With HSE, we obtain for a Co$_{Si}$ center in zinc-blende SiGe (an ordered alloy, charge -1, spin 1, about Cs symmetry, nucleus: Ge with 1 Co at 2.36 Å and 3 Si at 2.39 to 2.40 Å, 2.36 Å from the atom with the most spin) (remark: the isotropic part lacks core polarization) a germanium-73 hyperfine tensor eigenvalue closest to zero of -11.3 MHz, a principal HFCC A(⁷³Ge), intermediate in magnitude of -11.7 MHz and a germanium-73 hyperfine interaction along the principal axis of strongest coupling of -13.1 MHz. With HSE, we obtain for Au on Ge's site in rutile GeO2 (P42/mnm) (charge -1, spin 1, about D2h symmetry, nucleus: Ge with 6 O at 1.84 to 1.91 Å, 3.44 Å from the atom with the most spin, mean of 4 alike) (remark: the isotropic part lacks core polarization) a germanium-73 hyperfine tensor eigenvalue closest to zero of -0.24 MHz, a principal HFCC A(⁷³Ge), intermediate in magnitude of -0.33 MHz and a germanium-73 hyperfine interaction along the principal axis of strongest coupling of -0.65 MHz.